Computed values

formula	symmetry	case	functional	remark	VBM depth below vacuum [eV]
AgCd2AlSe4	I-42m	(100) surface, 9.0 Å film	r²SCAN+D3(BJ)-ATM	-	6.1
HgZn2SSe2	Cm	(010) surface, 6.0 Å film	SCAN+rVV10	-	5.9
Yb2Si2O7	-	(110)-oriented film, thickness ~11 Å, Se replacing the outermost O atoms	rMS-RPBEl	4f levels left out	6.6
trigonal ordered Cd0.5Hg0.5Te(11-20)	P3m1, no. 156	4.6 Å thick film	r2SCAN meta-GGA	-	5.6
Zr4SnSe10 (zirconium tin selenide)	-	2D sheet	HSE12	-	6.6
monoclinic ZrO2(110)	-	10.9 Å thick film	DFT-LDA	-	6.2
orthorhombic KCO2H(100)	Cmcm, no. 63	5.8 Å thick film	SCAN	-	7.3
trigonal InSiS3	P-31m, no. 162	2D sheet, 2L	DFT-LDA	-	6.3
ScLiSi2O6 pyroxene(001)	C2/c, no. 15	7.5 Å thick film	DFT (PBEsol)	-	5.9
monoclinic PbSO3(010)	P21/m, no. 11	5.3 Å thick film	DFT (PBEsol)	-	6.2
orthorhombic BeGeN2(010)	Pna21, no. 33	11.8 Å thick film	vdW-DF2	-	6.5
tetragonal NaAlSe2 (sodium aluminum selenide)	I-42d, no. 122	(110) surface, 11.7 Å thick film	PBEsol+D3	-	5.4